## amorphous form of InGaZnO4, O atom (bonded to 2 Ga and 1 Zn at 1.83 to 1.96 Å), pristine structure from quench run 8
HSE06 on r2SCAN geometries results
remark: such values missed their lab check; a learned potential made the glass
¹⁷O quadrupole coupling constant (C_Q): 4.64 MHz

## the gas-phase dissociation IrOF4 → IrF4 + O
r2SCAN-D4//ωB97X-D3(BJ) results
remark: not checked against measurements
BDE at 0 K: 3.04 eV

## clean (-111) surface of monoclinic HfO2, ordered monolayer of the phosphonic acid C10H6F17O3P (R-PO(OH)2 → RPO3H* + H*, R = 1H,1H,2H,2H-perfluorodecyl, H* on a surface anion), packing density 3.44 molecules/nm², 3 per supercell
rev-vdW-DF2 results
remark: this kind of calculation missed its lab check; such tilts were far too large
mean θ_tilt (tail axis to surface normal): 30 degrees

## gas-phase reaction BBr3(OMe2) → BBr3 + Me2O
a collision-limit estimate on ωB97M-V//PBE0-D3(BJ) results
remark: not checked against measurements
upper limit of log10 k∞ (k∞ in s⁻¹) at 200 °C: 11.8
upper limit of log10 k∞ (k∞ in s⁻¹) at 300 °C: 12.9

## (311) twin interface in C11b-type MoSi2
GGA-PBEsol results
remark: not checked against measurements
W_sep (work of separation): 3.21 J/m2

## cubic tungsten (W) [Pm-3n, no. 223], [100](001) slip, interplanar spacing 1.26 Å at the slip plane
PBEsol on r2SCAN geometries results
remark: not checked against measurements
γ_us (normal relaxation only): 3581 mJ/m²

## Al(CH3)3 adsorbed on Al-terminated RuAl(100) precovered with 14.9 Al per nm², 1.07 nm² cell
rev-vdW-DF2 results
remark: an adsorbed state may be short-lived; the layer is metastable
net Bader charge of the adsorbate: -0.14 e
adsorption-induced work function shift Δφ: 0.22 eV
largest harmonic frequency of the adsorbed species: 3004 1/cm

## isolated neutral C–Cl atom pair, collision: head-on, energy: CM frame, electronic state: lowest found
scalar-relativistic LDA results
remark: not checked against measurements
closest-approach distance at 1000 eV: 0.3071 angstrom
closest-approach distance at 3000 eV: 0.1783 angstrom

## Co substituting for Si at the coincidence interface of B20 CoSi(001) with two sheets of graphene, antisite areal density 1/(0.77 nm²), 4-to-15 surface-cell match at 15° rotation, graphene strained 0.8% and -3% to fit
RPBE+D4 results
remark: not checked against measurements; an idealized interface, with no sites tried inside the graphene; the interface was relaxed in a higher electronic state
lowest segregation energy, referenced to a substitutional site in bulk CoSi (negative values favour segregation): -0.50 eV

## the gas-phase reaction TeMeEt → TeMe + Et
a collision-limit estimate on r2SCAN-D4//PBE0-D3(BJ) results
remark: not checked against measurements; spin-orbit coupling is treated only roughly
upper limit of log10 k∞ (k∞ in s⁻¹) at 200 °C: -2.3
upper limit of log10 k∞ (k∞ in s⁻¹) at 300 °C: 1.4
upper limit of log10 k∞ (k∞ in s⁻¹) at 400 °C: 3.9

## elementary step *SiCl → *Cl + *Si on Co(0001)
rev-vdW-DF2 results
remark: not checked against measurements
reaction energy with each species adsorbed separately: -0.11 eV

## amorphous Si3N4 with 4.3 NH2 and 4.3 NH per nm², carrying the product of Ru(dmbd)(CO)3 → Ru(dmbd)(CO)2* + CO, H2 adsorbed, surface cell area 1.16 nm²
transition-state theory on ωB97M-V//r2SCAN+rVV10 results
remark: not checked against measurements; one patch of a glass that a learned potential made; the slab has a lower form
base-10 logarithm of the rate constant for desorption of the intact molecule in s⁻¹ at 350 °C: 13.0
base-10 logarithm of the rate constant for desorption of the intact molecule in s⁻¹ at 450 °C: 13.0

## amorphous indium gallium zinc oxide with an atomic ratio of In:Ga:Zn = 3:1:1, Zn atom (bonded to 4 O; 2.64 Å from the defect) at an O vacancy (charge 0; the missing O was bonded to 1 In and 2 Ga; nearest metals Ga at 1.6 Å, In at 1.7 Å, Ga at 2.4 Å, Zn at 2.6 Å and In at 3.4 Å)
HSE06 on r2SCAN geometries results
remark: such values missed their lab check; a learned potential made the glass
nuclear quadrupole coupling constant C_Q of ⁶⁷Zn: -15.5 MHz

## cubic nickel monoaluminide (NiAl) [Pm-3m, no. 221], Ta_Al defect
r²SCAN results
remark: not checked against measurements
E_sol(Ta), μ_Ta = E_bulk(Ta), μ_Al = E_bulk(Al): 1.38 eV

## bare (100) face of TiN, reaction [C5H7O2]* + Mo(C6H6)2 → [C5H7O2]Mo(C6H6)* + C6H6 at a full inhibitor layer of acetylacetone (enol) (bound by Hacac → C5H7O2* + ½ H2; 3.4 per nm²), less one molecule per cell,, in-plane cell area 1.78 nm², pressure of the gas 10 Pa
transition-state theory on rev-vdW-DF2//r2SCAN+rVV10 results
remark: not checked against measurements; a structure isn't fully relaxed; from a constrained structure, not a true saddle; the top may be a constrained point on the way into the layer; with estimated vibrations
log10 of the reaction probability per impingement at T = 250 °C: -17.0

## magnesium- and silicon-codoped wurtzite Al0.75Sc0.25N, with 4.17% and 4.17% of cation sites occupied, respectively, zero stress, one Al32Sc12Si2Mg2N48 special quasirandom structure (SQS)
r²SCAN results
remark: the same calculation in r2SCAN+rVV10 missed its lab check
electronic dielectric constant in the basal plane: 4.78
extraordinary component of the high-frequency dielectric tensor, E ∥ c: 5.00